Relaxed structures from a DFT study of a Mo vacancy near the interface of amorphous SiO2 on monolayer MoS2

They can include metastable forms and reference structures, such as a clean host or a free molecule. Learned potentials proposed many of the starting structures, and made any amorphous part.

A periodic cell (H8Mo15O86S32Si41, charge +3, net moment 1 μB), relaxed in r2SCAN+rVV10:
182
Lattice="12.6898 0 0 0 10.9897 0 0 0 22.2049" pbc="T T T"
S 7.106 0.044 1.528
S 10.255 0.046 1.532
S 5.509 2.787 1.497
S 8.683 2.788 1.525
S 11.846 2.803 1.517
S 7.156 5.547 1.526
S 10.243 5.561 1.528
S 5.527 8.277 1.53
S 8.69 8.297 1.52
S 11.82 8.296 1.539
S 0.739 10.988 1.516
S 3.928 10.982 1.498
S 4.022 5.572 1.555
S 2.349 8.248 1.603
S 0.745 5.572 1.663
S 2.321 3.024 1.997
Mo 5.547 4.67 3.042
Mo 0.625 1.752 3.091
Mo 4.036 1.751 3.074
Mo 7.096 1.891 3.084
Mo 10.259 1.886 3.096
Mo 8.693 4.601 3.105
Mo 11.78 4.668 3.093
Mo 0.682 7.422 3.128
Mo 7.123 7.379 3.083
Mo 10.248 7.377 3.105
Mo 2.341 10.14 3.109
Mo 5.526 10.118 3.088
Mo 8.678 10.109 3.091
Mo 11.83 10.121 3.107
Mo 4.001 7.38 3.163
S 2.333 3.114 4.091
S 5.496 2.809 4.635
S 11.85 2.813 4.645
S 0.734 0.028 4.69
S 3.942 0.026 4.673
S 10.236 0.049 4.65
S 7.104 0.055 4.65
S 8.676 2.777 4.67
S 7.102 5.545 4.655
S 0.636 5.609 4.662
S 3.991 5.623 4.657
S 10.234 5.555 4.684
S 2.332 8.29 4.676
S 5.585 8.321 4.665
S 8.673 8.292 4.667
S 11.795 8.316 4.692
O 11.223 1.426 7.053
O 4.579 9.517 7.303
H 10.824 0.657 7.479
H 4.18 8.675 7.543
O 11.044 4.016 7.636
O 9.63 9.058 7.593
H 10.208 8.278 7.672
O 0.703 2.764 7.891
O 11.209 6.69 7.887
O 7.162 9.81 7.905
Si 11.761 2.616 8.038
H 12.071 7.048 8.127
Si 5.643 10.075 8.425
O 5.33 0.655 8.625
Si 10.89 5.273 8.678
Si 8.396 9.054 8.662
O 3.143 2.115 8.826
O 8.021 7.543 9.085
Si 1.596 2.317 9.204
O 9.358 5.306 9.166
O 5.546 3.12 9.414
Si 4.609 1.819 9.49
O 6.652 5.388 9.479
O 11.422 2.239 9.581
O 0.935 0.895 9.695
O 12.033 5.077 9.79
Si 8.067 6.098 9.787
O 5.505 9.248 9.789
O 8.752 9.856 10.006
Si 5.576 4.484 10.284
O 4.09 5.105 10.256
O 11.197 10.742 10.338
Si 12.164 1.045 10.421
O 1.352 3.421 10.374
O 1.68 6.017 10.43
Si 0.628 4.828 10.746
O 3.7 7.622 10.664
Si 3.168 6.164 11.048
Si 4.54 8.92 11.041
Si 9.698 10.694 10.985
O 9.121 1.227 11.088
O 4.459 1.512 11.065
O 3.487 10.126 11.255
O 8.184 6.056 11.396
O 5.916 4.328 11.866
O 12.458 1.437 11.96
O 10.621 5.942 12.002
Si 3.771 0.487 12.112
O 9.176 3.64 12.164
O 0.236 4.953 12.321
O 5.486 8.736 12.34
O 7.01 2.113 12.43
Si 8.636 2.124 12.354
Si 9.2 5.261 12.369
O 0.773 10.052 12.492
O 9.724 10.053 12.476
O 2.385 1.138 12.611
O 3.156 5.943 12.656
O 12.584 7.578 12.754
Si 0.865 0.646 12.862
Si 11.937 6.108 12.93
Si 6.091 3.279 13.082
O 4.79 0.07 13.303
Si 0.738 8.755 13.461
Si 5.804 9.806 13.53
O 7.326 10.315 13.499
O 9.114 1.295 13.684
O 4.682 2.785 13.723
O 2.263 8.217 13.686
Si 8.885 10.66 13.744
O 8.918 5.564 13.92
Si 2.812 6.727 14.036
O 6.922 3.881 14.347
O 0.485 0.869 14.406
O 11.451 5.98 14.472
O 1.625 6.009 14.907
O 4.175 6.808 14.922
O 5.559 9.086 14.941
O 0.102 9.273 14.876
Si 9.944 6.012 15.083
O 9.408 10.04 15.124
Si 4.102 2.845 15.245
O 2.893 3.882 15.306
O 9.348 7.435 15.564
Si 0.304 10.735 15.559
O 3.579 1.4 15.737
Si 4.851 7.95 15.841
Si 6.824 3.644 15.949
Si 1.831 4.849 16.024
Si 9.278 8.89 16.248
O 5.258 3.373 16.266
O 9.968 4.968 16.319
O 7.675 2.326 16.409
O 11.772 0.227 16.465
O 0.552 3.945 16.494
O 1.639 10.722 16.466
O 3.697 8.675 16.722
O 7.413 4.885 16.822
O 5.971 7.394 16.897
Si 2.696 0.842 16.971
O 7.898 9.153 17.086
O 10.557 8.919 17.231
O 2.414 5.521 17.398
Si 8.895 4.878 17.523
O 9.645 1.069 17.656
O 1.934 2.054 17.724
Si 8.408 2.073 17.845
Si 11.218 0.819 17.85
Si 0.651 3.048 17.865
Si 6.713 8.417 17.937
O 3.659 0.07 18.016
Si 3.889 9.459 18.124
O 12.019 2.185 18.215
O 9 3.501 18.37
O 9.209 6.107 18.508
O 5.478 9.321 18.543
H 6.737 0.845 18.711
O 0.028 8.461 18.722
Si 11.207 9.067 18.69
O 7.36 1.536 18.959
Si 2.12 5.261 18.982
O 11.371 10.664 19.02
O 0.987 4.082 19.078
O 2.755 8.862 19.128
H 4.097 4.289 19.278
O 7.468 7.832 19.253
Si 8.938 7.238 19.62
Si 1.364 8.175 19.613
O 1.571 6.582 19.738
O 10.162 8.313 19.707
O 3.484 4.849 19.763
H 8.349 5.753 21.117
O 8.865 6.566 21.113
O 1.039 8.754 21.124
H 0.652 9.635 21.093

A periodic cell (H8Mo15O86S32Si41, charge +3, net moment 1 μB), relaxed in r2SCAN+rVV10:
182
Lattice="12.6898 0 0 0 10.9897 0 0 0 22.2049" pbc="T T T"
S 0.83 0.018 1.534
S 10.317 0.039 1.534
S 8.733 2.761 1.545
S 11.928 2.779 1.528
S 10.298 5.542 1.497
S 0.71 5.609 1.507
S 5.636 8.318 1.55
S 8.747 8.291 1.52
S 11.876 8.305 1.496
S 4.015 0.022 1.567
S 7.166 0.05 1.574
S 5.559 2.8 1.618
S 7.151 5.518 1.564
S 4.056 5.615 1.602
S 2.43 8.283 1.555
S 2.414 3.128 2.202
Mo 0.699 1.74 3.143
Mo 7.172 1.879 3.147
Mo 10.334 1.873 3.1
Mo 8.77 4.588 3.098
Mo 11.851 4.653 3.07
Mo 0.758 7.413 3.057
Mo 4.075 7.37 3.086
Mo 7.197 7.366 3.101
Mo 10.324 7.363 3.076
Mo 2.416 10.129 3.125
Mo 5.601 10.107 3.145
Mo 8.753 10.096 3.106
Mo 11.905 10.107 3.09
Mo 4.111 1.741 3.185
Mo 5.624 4.657 3.215
S 2.386 2.993 4.288
S 0.819 5.55 4.499
S 2.402 8.236 4.63
S 11.89 8.279 4.649
S 7.196 0.025 4.695
S 10.324 0.027 4.65
S 8.777 2.779 4.69
S 11.915 2.81 4.656
S 7.26 5.549 4.691
S 10.33 5.55 4.657
S 4.112 5.556 4.701
S 5.626 8.258 4.686
S 8.765 8.272 4.666
S 0.793 10.975 4.708
S 4.007 10.966 4.74
S 5.598 2.769 4.756
O 11.18 1.444 7.054
O 4.549 9.453 7.35
H 10.795 0.67 7.482
O 11.015 4.031 7.632
H 4.211 8.586 7.596
O 9.599 9.061 7.594
H 10.179 8.281 7.669
O 0.671 2.774 7.88
O 11.172 6.706 7.872
O 7.135 9.816 7.91
Si 11.729 2.632 8.036
H 12.043 7.057 8.087
Si 5.617 10.07 8.436
O 5.277 0.651 8.581
Si 10.863 5.291 8.671
Si 8.369 9.056 8.665
O 3.113 2.134 8.806
O 7.982 7.547 9.084
Si 1.568 2.333 9.193
O 9.334 5.319 9.165
O 5.526 3.106 9.407
Si 4.575 1.813 9.467
O 6.627 5.38 9.47
O 11.398 2.257 9.581
O 0.91 0.912 9.69
O 12.015 5.105 9.775
Si 8.037 6.101 9.785
O 5.514 9.297 9.835
O 8.735 9.853 10.008
O 4.062 5.086 10.244
Si 5.552 4.473 10.274
O 11.176 10.756 10.333
Si 12.14 1.061 10.419
O 1.327 3.441 10.359
O 1.666 6.036 10.42
O 3.724 7.608 10.629
Si 0.608 4.85 10.732
O 4.422 1.484 11.037
Si 3.158 6.165 11.031
Si 9.678 10.699 10.983
O 9.095 1.23 11.083
Si 4.527 8.916 11.054
O 3.448 10.098 11.274
O 8.151 6.058 11.393
O 5.891 4.325 11.855
O 12.437 1.452 11.956
O 10.591 5.941 11.993
Si 3.741 0.475 12.104
O 9.143 3.642 12.16
Si 8.607 2.125 12.349
O 0.214 4.97 12.306
O 6.981 2.109 12.422
Si 9.169 5.263 12.365
O 5.453 8.721 12.366
O 0.737 10.061 12.484
O 9.705 10.06 12.475
O 2.361 1.137 12.607
O 3.144 5.957 12.641
O 12.546 7.589 12.743
Si 0.838 0.653 12.857
Si 11.907 6.116 12.919
Si 6.066 3.279 13.074
O 4.772 0.075 13.291
Si 0.706 8.762 13.45
Si 5.779 9.81 13.536
O 7.304 10.309 13.498
O 9.085 1.298 13.681
O 4.655 2.788 13.712
O 2.231 8.222 13.669
Si 8.861 10.663 13.742
O 8.892 5.566 13.916
Si 2.789 6.736 14.022
O 6.897 3.882 14.337
O 0.458 0.875 14.402
O 11.425 5.985 14.462
O 1.603 6.012 14.889
O 4.148 6.823 14.911
O 0.075 9.277 14.868
O 5.527 9.109 14.957
Si 9.919 6.018 15.077
O 9.385 10.046 15.123
Si 4.076 2.848 15.235
O 2.864 3.881 15.293
O 9.324 7.442 15.555
Si 0.28 10.737 15.553
O 3.559 1.402 15.729
Si 4.821 7.958 15.841
Si 6.798 3.649 15.94
Si 1.805 4.853 16.009
Si 9.252 8.895 16.244
O 5.231 3.383 16.255
O 9.945 4.977 16.316
O 7.645 2.33 16.401
O 11.751 0.226 16.463
O 0.524 3.951 16.481
O 1.619 10.723 16.454
O 3.663 8.672 16.727
O 7.389 4.89 16.811
O 5.942 7.398 16.893
Si 2.673 0.845 16.961
O 7.871 9.155 17.08
O 10.529 8.921 17.23
O 2.388 5.527 17.381
Si 8.869 4.884 17.517
O 9.62 1.075 17.643
O 1.907 2.058 17.709
Si 11.192 0.824 17.844
Si 8.382 2.078 17.835
Si 0.625 3.052 17.852
Si 6.685 8.421 17.932
O 3.633 0.076 18.01
Si 3.861 9.465 18.123
O 11.993 2.19 18.205
O 8.973 3.505 18.361
O 9.18 6.112 18.506
O 5.452 9.327 18.538
H 6.714 0.847 18.703
O 0.002 8.471 18.718
Si 11.179 9.072 18.688
O 7.337 1.537 18.951
Si 2.095 5.266 18.966
O 11.338 10.671 19.017
O 0.964 4.087 19.063
O 2.728 8.874 19.132
O 7.44 7.838 19.248
H 4.073 4.294 19.267
Si 8.909 7.242 19.618
Si 1.338 8.179 19.607
O 3.461 4.86 19.746
O 1.545 6.586 19.723
O 10.137 8.314 19.706
H 8.26 5.803 21.134
O 8.83 6.578 21.113
O 1.011 8.744 21.124
H 0.653 9.637 21.103

A periodic cell (H8Mo15O86S32Si41, charge +3, net moment 1 μB), relaxed in r2SCAN+rVV10:
182
Lattice="12.6898 0 0 0 10.9897 0 0 0 22.2049" pbc="T T T"
S 8.834 2.72 1.542
S 12.037 2.737 1.531
S 0.892 5.502 1.542
S 10.408 5.486 1.524
S 8.838 8.238 1.536
S 11.994 8.232 1.526
S 0.923 10.951 1.539
S 4.076 10.956 1.545
S 10.425 10.976 1.533
S 2.496 2.731 1.598
S 5.642 2.743 1.568
S 4.082 5.48 1.612
S 7.255 5.475 1.554
S 2.514 8.195 1.551
S 5.68 8.235 1.551
S 7.244 10.983 1.552
Mo 0.931 1.788 3.098
Mo 4.062 1.783 3.118
Mo 7.249 1.819 3.112
Mo 10.437 1.817 3.092
Mo 8.847 4.547 3.099
Mo 5.678 4.584 3.129
Mo 12.003 4.595 3.073
Mo 0.881 7.315 3.083
Mo 4.118 7.304 3.122
Mo 7.271 7.312 3.096
Mo 10.416 7.312 3.089
Mo 2.5 10.036 3.107
Mo 5.667 10.066 3.115
Mo 8.839 10.06 3.098
Mo 12.008 10.059 3.091
S 2.494 2.708 4.642
S 12.038 2.756 4.623
S 0.917 5.478 4.583
S 10.427 5.484 4.648
S 10.426 10.974 4.638
S 5.65 2.733 4.675
S 8.855 2.721 4.664
S 4.108 5.483 4.66
S 7.284 5.485 4.668
S 2.49 8.197 4.663
S 5.699 8.231 4.667
S 8.844 8.228 4.651
S 11.996 8.229 4.652
S 0.91 10.957 4.664
S 4.072 10.955 4.678
S 7.258 10.978 4.667
O 11.12 1.454 7.059
O 4.529 9.442 7.331
H 10.738 0.68 7.49
O 10.978 4.037 7.635
H 4.161 8.593 7.596
O 9.563 9.06 7.593
H 10.145 8.281 7.669
O 0.627 2.774 7.884
O 11.133 6.714 7.876
O 7.104 9.823 7.91
Si 11.686 2.634 8.036
H 12.012 7.059 8.07
Si 5.581 10.068 8.425
O 5.237 0.648 8.578
Si 10.83 5.298 8.672
Si 8.333 9.06 8.665
O 3.076 2.136 8.809
O 7.945 7.553 9.09
Si 1.53 2.335 9.19
O 9.302 5.326 9.171
O 5.492 3.105 9.4
Si 4.539 1.812 9.461
O 6.595 5.382 9.469
O 11.36 2.26 9.585
O 0.876 0.913 9.693
O 11.982 5.113 9.777
Si 8.003 6.104 9.787
O 5.475 9.293 9.823
O 8.703 9.856 10.008
O 4.03 5.086 10.246
Si 5.519 4.471 10.266
O 11.143 10.758 10.337
Si 12.106 1.066 10.419
O 1.292 3.443 10.359
O 1.635 6.037 10.424
O 3.692 7.608 10.635
Si 0.575 4.852 10.73
O 4.396 1.486 11.034
Si 3.127 6.165 11.034
Si 4.496 8.918 11.05
Si 9.646 10.701 10.983
O 9.062 1.232 11.087
O 3.418 10.1 11.273
O 8.115 6.06 11.396
O 5.863 4.319 11.848
O 12.403 1.454 11.959
O 10.558 5.948 11.996
Si 3.712 0.478 12.1
O 9.114 3.646 12.165
O 0.18 4.971 12.306
O 6.954 2.111 12.436
Si 8.581 2.128 12.352
Si 9.137 5.269 12.366
O 5.428 8.728 12.358
O 0.709 10.063 12.483
O 9.675 10.062 12.476
O 2.332 1.14 12.603
O 3.116 5.956 12.645
O 12.518 7.591 12.745
Si 0.809 0.656 12.854
Si 11.877 6.118 12.919
Si 6.032 3.284 13.073
O 4.742 0.079 13.289
Si 0.679 8.765 13.448
Si 5.75 9.813 13.533
O 7.275 10.314 13.499
O 9.056 1.3 13.685
O 4.623 2.792 13.711
O 2.204 8.226 13.666
Si 8.832 10.663 13.744
O 8.861 5.571 13.919
Si 2.761 6.74 14.022
O 6.86 3.897 14.335
O 0.433 0.877 14.4
O 11.397 5.984 14.463
O 1.574 6.019 14.89
O 4.12 6.827 14.914
O 0.049 9.279 14.867
O 5.5 9.11 14.952
Si 9.892 6.019 15.079
O 9.358 10.046 15.125
Si 4.042 2.854 15.232
O 2.827 3.883 15.287
O 9.3 7.443 15.56
Si 0.254 10.739 15.551
O 3.53 1.407 15.729
Si 4.795 7.963 15.842
Si 6.761 3.663 15.938
Si 1.774 4.859 16.008
Si 9.231 8.896 16.249
O 5.194 3.396 16.252
O 9.913 4.976 16.317
O 7.603 2.339 16.397
O 11.725 0.229 16.461
O 0.492 3.958 16.478
O 1.593 10.725 16.452
O 3.639 8.681 16.726
O 7.357 4.9 16.81
O 5.917 7.405 16.894
Si 2.643 0.85 16.961
O 7.85 9.157 17.086
O 10.51 8.923 17.232
O 2.362 5.526 17.379
Si 8.837 4.889 17.518
O 9.588 1.086 17.619
O 1.872 2.062 17.704
Si 11.159 0.832 17.836
Si 8.348 2.082 17.827
Si 0.592 3.059 17.849
Si 6.66 8.425 17.935
O 3.607 0.084 18.009
Si 3.837 9.473 18.123
O 11.957 2.2 18.197
O 8.933 3.508 18.359
O 9.152 6.115 18.505
O 5.428 9.336 18.536
H 6.697 0.827 18.701
O 12.666 8.494 18.74
Si 11.15 9.084 18.697
O 7.307 1.531 18.942
Si 2.066 5.27 18.965
O 11.293 10.686 19.014
O 0.933 4.092 19.059
O 2.704 8.884 19.13
H 4.031 4.277 19.29
O 7.412 7.838 19.253
Si 8.882 7.245 19.621
Si 1.317 8.187 19.617
O 1.512 6.593 19.712
O 10.103 8.324 19.706
O 3.429 4.869 19.75
H 8.298 5.762 21.125
O 8.817 6.572 21.113
O 1.022 8.734 21.143
H 0.792 9.669 21.16

A periodic cell (H8Mo15O86S32Si41, charge +4), relaxed in r2SCAN+rVV10:
182
Lattice="12.6898 0 0 0 10.9897 0 0 0 22.2049" pbc="T T T"
S 0.752 0.007 1.491
S 3.963 0.045 1.538
S 10.249 0.061 1.518
S 5.56 2.817 1.549
S 8.693 2.822 1.53
S 11.852 2.814 1.466
S 0.638 5.626 1.53
S 7.12 5.57 1.532
S 10.206 5.589 1.518
S 8.663 8.308 1.54
S 11.842 8.297 1.539
S 7.117 0.08 1.554
S 2.36 8.312 1.624
S 5.544 8.342 1.557
S 2.355 2.975 2.003
S 3.701 5.5 2.195
Mo 11.827 4.714 3
Mo 0.61 1.757 3.062
Mo 4.082 1.777 3.126
Mo 7.132 1.912 3.122
Mo 10.277 1.919 3.07
Mo 8.7 4.634 3.114
Mo 7.088 7.379 3.12
Mo 10.245 7.404 3.096
Mo 8.684 10.133 3.098
Mo 11.835 10.149 3.08
Mo 2.339 10.19 3.13
Mo 5.553 10.161 3.14
Mo 5.722 4.612 3.155
Mo 0.68 7.433 3.181
Mo 4.018 7.622 3.2
S 2.295 3.066 4.1
S 3.818 5.512 4.286
S 10.255 0.082 4.63
S 11.872 2.857 4.596
S 0.711 0.06 4.685
S 3.951 0.068 4.721
S 7.151 0.081 4.689
S 5.574 2.798 4.723
S 8.74 2.809 4.679
S 7.175 5.572 4.735
S 10.301 5.568 4.651
S 0.662 5.682 4.655
S 8.684 8.31 4.666
S 2.331 8.369 4.732
S 5.603 8.37 4.749
S 11.777 8.37 4.675
O 11.259 1.435 6.998
O 4.593 9.505 7.275
H 10.834 0.674 7.413
O 11.067 4.014 7.618
O 9.614 9.028 7.557
H 3.674 9.498 7.561
H 10.208 8.261 7.658
O 0.726 2.75 7.884
O 11.217 6.687 7.921
O 7.127 9.735 7.857
Si 11.781 2.612 8.011
H 12.082 7.04 8.16
Si 5.639 10.037 8.431
Si 8.384 9.025 8.631
O 5.349 0.614 8.701
Si 10.902 5.254 8.681
O 3.15 2.059 8.834
O 8.048 7.52 9.092
Si 1.601 2.281 9.202
O 9.369 5.272 9.165
O 5.534 3.113 9.402
Si 4.615 1.802 9.517
O 11.42 2.205 9.541
O 6.668 5.367 9.468
O 0.927 0.856 9.67
O 12.033 5.028 9.799
Si 8.083 6.071 9.784
O 5.498 9.192 9.783
O 8.717 9.88 9.948
O 4.106 5.125 10.247
Si 5.579 4.48 10.269
O 11.177 10.714 10.314
Si 12.152 1.012 10.39
O 1.359 3.377 10.379
O 1.675 5.977 10.431
Si 0.631 4.784 10.749
O 3.64 7.635 10.696
Si 9.673 10.68 10.95
Si 3.159 6.154 11.05
Si 4.526 8.91 11.04
O 9.114 1.218 11.075
O 4.457 1.549 11.103
O 3.507 10.152 11.224
O 8.194 6.027 11.395
O 12.447 1.404 11.929
O 5.919 4.309 11.85
O 10.632 5.918 12.008
Si 3.768 0.492 12.119
O 9.19 3.617 12.178
O 0.238 4.911 12.326
O 5.464 8.726 12.345
Si 8.643 2.103 12.351
Si 9.21 5.238 12.369
O 9.683 10.02 12.434
O 7.016 2.103 12.451
O 0.775 10.024 12.477
O 2.371 1.121 12.617
O 3.154 5.912 12.657
Si 0.848 0.62 12.841
O 12.6 7.542 12.752
Si 11.952 6.075 12.935
Si 6.084 3.275 13.077
O 4.776 0.06 13.315
Si 0.746 8.73 13.45
Si 5.783 9.789 13.537
O 7.308 10.293 13.51
O 9.111 1.256 13.675
O 4.68 2.777 13.723
O 2.273 8.199 13.68
Si 8.873 10.62 13.722
O 8.928 5.539 13.924
Si 2.814 6.706 14.031
O 6.907 3.898 14.34
O 0.449 0.846 14.383
O 11.463 5.947 14.477
O 1.623 5.997 14.904
O 4.173 6.779 14.922
O 5.535 9.072 14.949
O 0.1 9.246 14.862
Si 9.96 5.978 15.09
O 9.417 9.991 15.092
Si 4.096 2.841 15.242
O 2.866 3.851 15.294
Si 0.3 10.709 15.537
O 9.358 7.397 15.577
O 3.603 1.392 15.752
Si 4.84 7.924 15.845
Si 6.811 3.659 15.942
Si 1.821 4.835 16.019
Si 9.276 8.865 16.238
O 5.242 3.401 16.259
O 9.973 4.936 16.328
O 7.641 2.324 16.394
O 1.655 10.706 16.417
O 11.784 0.191 16.469
O 0.537 3.935 16.488
O 3.683 8.64 16.731
O 7.416 4.887 16.818
O 5.966 7.374 16.895
Si 2.692 0.823 16.961
O 7.892 9.135 17.064
O 10.55 8.902 17.228
O 2.417 5.491 17.393
Si 8.893 4.858 17.528
O 9.633 1.061 17.592
O 1.909 2.027 17.705
Si 11.202 0.808 17.831
Si 8.392 2.052 17.819
Si 0.634 3.029 17.854
Si 6.711 8.402 17.926
O 3.64 0.045 18.015
Si 3.883 9.435 18.126
O 11.996 2.175 18.199
O 8.975 3.474 18.366
O 9.215 6.078 18.521
O 5.477 9.31 18.531
H 6.752 0.776 18.687
O 0.022 8.486 18.729
Si 11.19 9.063 18.692
O 7.358 1.484 18.931
Si 2.104 5.244 18.975
O 11.323 10.665 19.015
O 0.979 4.058 19.07
O 2.754 8.843 19.138
O 7.47 7.821 19.24
H 4.098 4.313 19.303
Si 8.932 7.22 19.62
Si 1.355 8.164 19.614
O 1.537 6.567 19.712
O 10.152 8.3 19.707
O 3.458 4.847 19.783
H 8.479 5.657 21.078
O 8.847 6.545 21.113
O 1.042 8.719 21.136
H 0.699 9.619 21.125

A periodic cell (H8Mo15O86S32Si41, charge +4), relaxed in r2SCAN+rVV10:
182
Lattice="12.6898 0 0 0 10.9897 0 0 0 22.2049" pbc="T T T"
S 10.38 0.042 1.504
S 7.218 0.055 1.517
S 2.461 2.701 1.541
S 5.63 2.801 1.499
S 8.818 2.784 1.512
S 11.999 2.8 1.514
S 7.246 5.546 1.502
S 10.363 5.551 1.509
S 2.459 8.247 1.549
S 5.644 8.316 1.517
S 8.785 8.291 1.524
S 11.949 8.267 1.512
S 0.868 10.988 1.503
S 4.041 10.983 1.507
S 0.805 5.544 1.561
S 3.802 5.419 2.054
Mo 4.029 1.817 3.036
Mo 0.872 1.804 3.08
Mo 7.217 1.881 3.074
Mo 10.403 1.879 3.069
Mo 5.8 4.593 3.09
Mo 8.814 4.606 3.084
Mo 11.932 4.661 3.064
Mo 0.804 7.383 3.115
Mo 7.192 7.357 3.081
Mo 10.367 7.372 3.08
Mo 4.108 7.531 3.129
Mo 2.447 10.094 3.09
Mo 5.641 10.145 3.097
Mo 8.795 10.118 3.076
Mo 11.956 10.11 3.068
S 3.815 5.382 4.158
S 0.85 0.009 4.648
S 10.377 0.043 4.616
S 4.027 0.061 4.644
S 2.407 2.72 4.593
S 5.615 2.785 4.635
S 8.823 2.773 4.645
S 11.994 2.81 4.606
S 0.781 5.597 4.632
S 8.786 8.29 4.631
S 7.231 0.069 4.65
S 7.257 5.543 4.674
S 10.373 5.546 4.652
S 2.448 8.283 4.685
S 5.673 8.329 4.681
S 11.919 8.309 4.658
O 11.185 1.433 7.03
O 4.591 9.537 7.22
H 10.772 0.669 7.451
H 3.659 9.578 7.459
O 11.02 4.014 7.634
O 9.586 9.043 7.583
H 10.177 8.273 7.677
O 0.671 2.745 7.904
O 11.177 6.688 7.925
O 7.102 9.756 7.872
Si 11.728 2.608 8.029
H 12.05 7.033 8.146
Si 5.601 10.047 8.414
Si 8.349 9.035 8.647
O 5.304 0.617 8.717
Si 10.861 5.258 8.689
O 3.104 2.062 8.854
O 8.004 7.53 9.101
Si 1.554 2.283 9.214
O 9.329 5.283 9.179
O 5.491 3.12 9.413
Si 4.572 1.808 9.527
O 6.627 5.373 9.48
O 11.375 2.212 9.567
O 0.886 0.859 9.693
O 5.427 9.176 9.747
O 11.99 5.037 9.811
Si 8.042 6.081 9.792
O 8.677 9.878 9.975
Si 5.538 4.486 10.279
O 4.066 5.134 10.266
O 11.137 10.719 10.332
Si 12.111 1.018 10.409
O 1.314 3.38 10.393
O 1.633 5.979 10.452
O 3.589 7.641 10.729
Si 0.587 4.786 10.759
Si 4.486 8.918 11.03
Si 9.635 10.685 10.968
O 9.072 1.223 11.094
O 4.424 1.559 11.118
Si 3.115 6.156 11.071
O 3.474 10.164 11.226
O 8.152 6.039 11.405
O 5.883 4.312 11.861
O 12.407 1.407 11.951
O 10.591 5.93 12.021
Si 3.733 0.499 12.128
O 9.15 3.627 12.191
O 0.192 4.914 12.338
O 5.448 8.748 12.321
Si 8.605 2.112 12.366
Si 9.167 5.249 12.378
O 6.979 2.11 12.473
O 0.743 10.028 12.495
O 9.653 10.03 12.456
O 2.336 1.127 12.63
O 3.111 5.908 12.678
O 12.565 7.547 12.77
Si 0.814 0.624 12.856
Si 11.912 6.082 12.948
Si 6.042 3.284 13.091
O 4.738 0.061 13.326
Si 0.713 8.735 13.467
Si 5.753 9.793 13.531
O 7.274 10.309 13.518
O 9.074 1.268 13.693
O 4.638 2.783 13.736
O 2.239 8.203 13.697
Si 8.839 10.631 13.739
O 8.884 5.552 13.933
Si 2.775 6.708 14.05
O 0.422 0.851 14.4
O 6.862 3.909 14.355
O 11.421 5.952 14.489
O 1.581 6.005 14.925
O 4.135 6.778 14.941
O 5.514 9.056 14.934
O 0.067 9.251 14.879
Si 9.918 5.985 15.101
O 9.375 9.999 15.111
Si 4.053 2.847 15.254
O 2.824 3.859 15.309
O 9.32 7.404 15.591
Si 0.265 10.715 15.555
O 3.557 1.399 15.763
Si 4.811 7.928 15.849
Si 6.767 3.667 15.956
Si 1.781 4.843 16.038
O 5.199 3.405 16.273
O 9.927 4.936 16.332
Si 9.24 8.871 16.255
O 7.598 2.332 16.407
O 1.612 10.713 16.444
O 11.742 0.2 16.478
O 0.498 3.942 16.506
O 3.662 8.666 16.726
O 7.371 4.894 16.832
O 5.933 7.382 16.908
Si 2.653 0.833 16.98
O 7.859 9.139 17.085
O 10.518 8.907 17.238
O 2.379 5.496 17.413
Si 8.851 4.865 17.537
O 9.594 1.071 17.6
O 1.873 2.037 17.724
Si 11.162 0.817 17.841
Si 8.351 2.06 17.831
Si 0.596 3.037 17.873
Si 6.676 8.405 17.945
O 3.609 0.058 18.028
Si 3.853 9.447 18.13
O 11.957 2.182 18.211
O 8.932 3.482 18.378
O 9.181 6.088 18.523
O 5.444 9.317 18.545
H 6.715 0.779 18.703
O 12.674 8.496 18.742
Si 11.153 9.071 18.706
O 7.319 1.49 18.943
Si 2.063 5.253 18.996
O 11.28 10.674 19.024
O 0.938 4.067 19.087
O 2.718 8.847 19.13
H 4.047 4.305 19.348
O 7.433 7.82 19.26
Si 8.898 7.22 19.632
Si 1.321 8.176 19.622
O 1.493 6.579 19.726
O 10.111 8.309 19.716
O 3.415 4.864 19.809
H 8.575 5.597 21.058
O 8.829 6.523 21.115
O 1.03 8.739 21.143
H 0.809 9.676 21.151
